At the DFT-PBEsol level, PbCo2Ir2GeO12 [P31m] (remark: doubtful) shows a ΔH_mix relative to IrCoPbO6 (P-31m) and IrCoGeO6 (P-31m) of -7.112 meV/atom.